First-principles data

crystal	symmetry	theory	calculated onset above band gap [eV]	onset of direct absorption at 10 per μm [eV]	direct absorption at 589 nm [per μm]	efficiency of an ideal solar cell 0.5 μm thick by direct absorption [%]
Ti2PdPtSn2	Pm	r²SCAN shifted to the HSE06 gap	0.60	1.72	86	18.1